{"formula": "LiCaP3O9", "sg": "P-1", "xc": "r2SCAN", "hole mass (at 17° from b) [m_e]": 5.5, "hole mass (at 23° from the normal to the bc plane) [m_e]": 9.1, "hole mass (at 16° from the normal to the ab plane) [m_e]": 30}